Simulation summary

According to r2SCAN, oxygen vacancy with incorporated nitrogen near the interface between amorphous HfO₂ and the amorphous In₃GaZn₂O₈ beneath it (0.0 Å into the amorphous HfO2 from interface 2) (remark: one site in one model; a metastable level in HSE06; the glass itself may hold the carrier; includes a wider rearrangement of the stack; the same calculation in HSE06 missed its lab check) has a thermodynamic charge-state transition energy (+1/0) measured from the valence band top of amorphous In₃GaZn₂O₈ of 1.06 eV. According to HSE06, oxygen vacancy with incorporated nitrogen near the interface between amorphous Al₂O₃ and the amorphous In₃GaZn₂O₈ beneath it (0.4 Å into the amorphous Al2O3 from interface 2) (remark: one site in one model; one charge is only metastable; includes a wider rearrangement of the stack; this method missed its lab check) has a thermodynamic charge-state transition energy (+2/+1) measured from the valence band top of amorphous In₃GaZn₂O₈ of 2.42 eV.